Calculated properties

| Formula | Case | Theory | Remark | Change in potential energy ΔU at t = 125.1 fs [eV] | Change in potential energy ΔU at t = 287.1 fs [eV] |
|---|---|---|---|---|---|
| hydroxylated monoclinic HfO2(-111), with 2.3 terminal OH and 2.3 bridging OH per nm², after adding 3.1 HF per nm² | one impact of a neutral 25 eV Ar atom, normal incidence, impact parameters 0.31 Å to Hf (2.1 Å deep) and 1.68 Å to O (1.6 Å deep), slab at 0 K, depth measured from the topmost host atom, positive inward | r2SCAN molecular dynamics | one trajectory, not a mean | 8.11 | 5.67 |